First-principles data

DFT (PBEsol) predicts that W on Mo's site at the ⟨100⟩ edge dislocation in cubic Mo (molybdenum) [Im-3m, #229] (Burgers vector b = ⟨100⟩, ξ = ⟨011⟩, glide on (011), linear defect density of 1 per 8.9 Å) has a distance from W to its nearest atom (in the bulk) of 2.71 Å and a Löwdin charge of W (in the bulk) of 0.13 e.

DFT (PBEsol) gives W on Ta's site at the 1/2⟨111⟩ screw dislocation in cubic Ta (elemental tantalum) [Im-3m, #229] (Burgers vector b = 1/2⟨111⟩, ξ = ⟨111⟩, linear defect density of 1 per 8.5 Å) a distance from W to its nearest atom (in the bulk) of 2.8 Å and a Löwdin charge of W (in the bulk) of 0.12 e.

DFT (PBEsol) predicts that W on Rh's site at the 1/2⟨110⟩ 60° dislocation in cubic Rh (elemental rhodium) [Fm-3m, #225] (dislocation with b = 1/2⟨110⟩ lying along ⟨110⟩ in the (111) slip plane, defect–image distance 8.0 Å along the line) has a distance from W to its nearest atom (in the bulk) of 2.64 Å and a Löwdin charge of W (in the bulk) of 0.29 e.